Simulation summary

| compound | space group | case | theory | result |
|---|---|---|---|---|
| zinc manganese oxide ZnMn3O7 | R-3, #148 | - | r2SCAN+U | specific heat at constant volume at 298 K 0.560 J/g·K |
| HgAs2O6 | P-31m, #162 | - | r2SCAN | average self-force constant of Hg 102 N/m; average self-force constant of As 568 N/m; average self-force constant of O 271 N/m |
| BAsO3 | P21/c, #14 | 300 K | r2SCAN+rVV10 | phonon thermal conductivity (κph) 1.9 W m⁻¹ K⁻¹; isotopically pure lattice thermal conductivity 1.9 W m⁻¹ K⁻¹; lattice thermal conductivity of a polycrystal with 100 nm grains 1.6 W m⁻¹ K⁻¹; lattice thermal diffusivity 0.91 mm²/s; heat capacity at constant volume (Cv) 2.09 MJ/(m³ K); heat-capacity-weighted anharmonic phonon linewidth as a percentage of frequency 2.5 |
| copper cobalt oxide Cu2CoO3 | Pmmn, #59 | 300 K | r2SCAN+U | lattice thermal conductivity κL of an individual 100 nm crystallite along the a axis 13 W m⁻¹ K⁻¹; lattice thermal conductivity along the b axis within a single 100 nm grain 7.3 W m⁻¹ K⁻¹; lattice thermal conductivity along the c axis within a single 100 nm grain 4.5 W m⁻¹ K⁻¹ |